According to SOGGA11, Ag8Ge (I4/mmm, tetragonal) (remark: doubtful) has a density of states within about 0.2 eV of the Fermi energy of 0.271 states/eV per atom.
At the BLYP level, W2Ru (Cmcm) shows a density of states within about 0.2 eV of the Fermi energy of 0.833 states/eV per atom.
At the HSEsol level, V5WRu4 (P4/mmm, tetragonal) shows a density of states within about 0.2 eV of the Fermi energy of 0.821 states/eV per atom.
At the r²SCAN level, LaAgO3 (Pm-3m) (on the lattice of LaCuO3) shows a density of states within about 0.2 eV of the Fermi energy of 0.139 states/eV per atom.